Calculations on a neutral Ti vacancy in TiCoAl4 (Amm2) (36-atom cell, from the pure elements) with vdW-DF2 (remark: doubtful: it includes the strain energy of another functional's geometry) yield a ΔEf of 0.93 eV.
With DFT-r2SCAN, we obtain for the (11-20) face of chromium gallium carbide (Cr₂GaC) (R-3m) (d_slab = 4.3 Å) (remark: doubtful: it includes the strain energy of another functional's geometry) a surface energy of 2.24 J/m^2.
Calculations on Mg₂Pt₃Sc₂ (R-3m) with SevenNet-0 (machine-learned potential) (remark: without LO-TO splitting) yield a top zone-centre optical mode of 261 cm⁻¹.
Calculations on a two-dimensional crystal of Au₃O₆Tl (C2/m) (layer number N = 1) with DFT (LDA) yield a computed minimum direct band gap of 2.099 eV.
Calculations on a substitutional Al impurity at the Zn site (Al(Zn)) (3-fold site) in Ca₃RhZn₃ (P-1) (substituted fraction x = 1/12) with rev-vdW-DF2 yield a N(E) within ~0.4 eV of EF of 0.617 states/eV per atom.
With vdW-DF3-opt2, we obtain for a substitutional Bi impurity at the Sb site (Bi(Sb)) in La₄SbSe₃ (I4/mmm) (substituted fraction x = 1/5) a N(E) within ~0.4 eV of EF of 0.541 states/eV per atom.
Calculations on HfMo₄Sc (F-43m) with DFT-r2SCAN yield a N(E) within ~0.4 eV of EF of 0.789 states/eV per atom.
With PET-OMAD-S (machine-learned potential), we obtain for BiGaHfPt₂Zr (I-4) an incompressibility of 137 GPa.
Calculations on a substitutional vanadium impurity at the Sn site in strontium orthostannate (Sr₂SnO₄) (Cmce) (substituted fraction x = 1/4) with DFT-PBEsol yield a computed ε(lowest unoccupied) − ε(highest occupied) of 0.183 eV.
With DFT-r2SCAN, we obtain for the (10-10) surface of Mg3Y3Cu2Ga (P-62m) (12.9 Å film) a mean nearest-neighbor separation of 2.801 angstrom, a separation of the film's two opposite outermost atomic planes of 11.47 angstrom and a shortest nearest-neighbor distance of 2.694 angstrom.
With LDA+U, we obtain for CrO₈RbS₂ (P-3) a maximum spin magnetic moment on a single atom of 2.849 Bohr magnetons.
With DFT-r2SCAN, we obtain for the (100) surface of BaCoSi (P4/nmm) (7.8 Å film) a mean nearest-neighbor separation of 2.518 angstrom, a separation of the film's two opposite outermost atomic planes of 6.527 angstrom and a shortest nearest-neighbor distance of 2.186 angstrom.
Calculations on FePdPt₄ (P4/mmm) with MACE-MPA-0 (machine-learned potential) (remark: without LO-TO splitting) yield a top zone-centre optical mode of 248 cm⁻¹.
Calculations on Bi₂Rh(001) (P2₁/c) (d_slab = 12.3 Å) with DFT-HSE06 (remark: doubtful: it includes the strain energy of another functional's geometry) yield a surface energy of 0.78 J/m^2.
Calculations on ordered KNi₂Te₁.₅Se₀.₅ (Amm2) with MS1 yield a N(E) within ~0.4 eV of EF of 0.776 states/eV per atom.
Calculations on a neutral Ir vacancy (V(Ir)) in In₅IrZr (P4/mmm) (relative to the pure elements, supercell of 28 atoms) with r2SCAN-L (remark: doubtful: it includes the strain energy of another functional's geometry) yield a ΔEf of 1.03 eV.
With DFT (LDA), we obtain for a sheet of Sr2CaI6 a CBM depth below vacuum of 2.70 eV.
With WC, we obtain for a substitutional Sn impurity at the vanadium site (Sn(V)) in C₃TaVW (P3m1) (substituted fraction x = 1/4) a N(E) within ~0.4 eV of EF of 0.456 states/eV per atom.
Calculations on a substitutional Na impurity at the Cu site (Na(Cu)) (site 1 of 2) in famatinite Cu₃S₄Sb (I-42m) (substituted fraction x = 1/12) with DFT-HSE06 (remark: doubtful: it includes the strain energy of another functional's geometry) yield a substitutional energy of -0.96 eV.
Calculations on a two-dimensional crystal of Bi₂I₂SSe (Pm) (thickness of 3 layers) with TASK yield a computed band gap Eg of 2.27 eV.
Calculations on CoGaInY₂ (Cm) with DFT-PBEsol yield a D_calc of 6.620 g/cm³, a mean nearest-neighbor separation of 2.641 angstrom, a lattice constant a of 11.12 angstrom, a unit cell dimension b of 3.733 angstrom, a unit cell dimension c of 11.03 angstrom and an interaxial angle β in the conventional cell of 112.5 °.
Calculations on ordered LaAl₀.₂₅In₀.₇₅Se₂ (Cm) with DFT-HSE06 yield an average In nearest-neighbor distance of 2.647 angstrom and an average Al nearest-neighbor distance of 2.489 angstrom.
With PET-OMat-S (machine-learned potential), we obtain for a neutral Cl vacancy (V(Cl)) in Cl₆KNiRh (P312) (relative to the pure elements, supercell of 27 atoms) a ΔEf of 2.31 eV.
Calculations on Fe₃Mn₃Ni₄(110) (P4/mmm) (d_slab = 6.9 Å) with HISS yield a net spin moment of 2.45 μ_B/atom.
With DFT (LDA), we obtain for MgO₃V(010) (Cmcm) (d_slab = 10.1 Å) a maximum spin magnetic moment on a single atom of 1.131 Bohr magnetons.
With SevenNet-0 (machine-learned potential), we obtain for a substitutional Sb impurity at the Te site (Sb(Te)) (site 2 of 3) in Pt₃Se₅Te₃V (P3m1) (substituted fraction x = 1/9) (remark: doubtful: it includes the strain energy of another functional's geometry) a substitutional energy of -0.17 eV.
Calculations on neutral Zn on the Rh site (Zn(Rh)) in GeMgRh₄Zn₂ (P4/mmm) (relative to the pure elements, supercell of 32 atoms) with DFT-HSE06 (remark: doubtful: it includes the strain energy of another functional's geometry) yield a ΔEf of 0.99 eV.
With DFT-r2SCAN, we obtain for a substitutional Zr impurity at the Ti site (Zr(Ti)) in Li₂O₆TeTi (R3) (substituted fraction x = 1/4) a lattice constant a of 5.078 angstrom, a unit cell dimension c of 13.53 angstrom, an average bond length at the dopant site (6 nearest neighbors) of 2.065 angstrom and a lattice volume change on a per-atom basis of 2.273 %.
Calculations on a (100) film of CaSn4Se6 (about 9 Å thick (on the ordered crystal's own axes), with S for the outermost Se) with DFT-r2SCAN yield a N(E) within ~0.2 eV of EF of 0.403 states/eV per atom.
With DFT-r2SCAN, we obtain for a substitutional Zn impurity at the vanadium site (Zn(V)) in A15 PdV₃ (substituted fraction x = 1/24) a N(E) within ~0.4 eV of EF of 1.140 states/eV per atom.
Calculations on Ga₂Ru₂V₃(10-11) (R-3m) (d_slab = 3.6 Å) with DFT-PBEsol yield a surface energy of 2.81 J/m^2.
With DFT-PBEsol, we obtain for ordered Na₀.₅Li₀.₅NbSe₂(10-10) (P-3m1) (d_slab = 9.1 Å) a surface energy of 1.19 J/m^2.